First-principles data

crystal & space group & case & method & isotropic ¹⁷O HFCC [MHz] & axial component of the ¹⁷O hyperfine tensor, (A∥ − A$_{iso}$)/2 [MHz] & quadrupolar coupling constant χ of oxygen-17 [MHz] & Voronoi atomic spin population ρ [electrons] \\
\hline
monoclinic HfO2 & P21/c & F on O's site next to Nb on Hf's site, charge 0, spin 1, on the O site with 3 Hf at a mean 2.08 Å, about C1 symmetry, nucleus: O with 3 Hf at 2.12 to 2.24 Å and 1 Nb at 2.21 Å, 2.21 Å from the atom with the most spin & DD-PBE0 on HSE06 geometries & 0.25 & -2.28 & -0.73 & 0.062 \\